Computed values

1. barium metavanadate (C222): G0W0 with spin-orbit coupling calculated energy gap 5.09 eV
2. PuTl7 (Fm-3m): r²SCAN calculated energy gap 0.00 eV
3. AgCuHgS4Si (I-4): HSE calculated energy gap 1.46 eV
4. ferroelectric LiTaO3 (R3c): DD-RSH-CAM with spin-orbit coupling calculated energy gap 6.47 eV [experimental value: band gap = 4.7 eV]
5. AlCoF5 (Immm): HSE calculated energy gap 5.19 eV
6. B2Cu2STe3 (C2): HSE calculated energy gap 1.63 eV
7. As3Cd4Cs (P4/mmm): HSE calculated energy gap 0.82 eV
8. Li5O5Ta (C2/m): DD-RSH-CAM with spin-orbit coupling calculated energy gap 7.27 eV
9. Ag2AlGaS4 (I-4): HSE calculated energy gap 2.70 eV
10. LiS2Sb (C2/c): r²SCAN calculated energy gap 0.58 eV
11. BeF6KY (P2_1/m): HSE calculated energy gap 9.84 eV
12. AsCuGa2Te2 (I-4m2): r²SCAN calculated energy gap 0.35 eV